First-principles data

crystal, space group, system, theory, result
Al2 Cu7 Ga2, P6̄m2, -, DFT-PBE, DOS near E_F (about ±0.4 eV) 0.222 states/eV per atom
C1 Si11, Cm, -, DFT-PBEsol, DOS near E_F (about ±0.4 eV) 0.091 states/eV per atom
C7 Nb1 Ta6, R3̄m, +2% biaxial strain in the (0001) plane, DFT-PBEsol, DOS near E_F (about ±0.4 eV) 0.323 states/eV per atom; E(ε) − E(0) 16.97 meV atom⁻¹; average in-plane stress (tensile positive) 12.07 GPa
Rh1 Ru5, P3̄m1, "+2.4% biaxial strain in the (0001) plane, other dimensions held", DFT-PBEsol, DOS near E_F (about ±0.4 eV) 0.998 states/eV per atom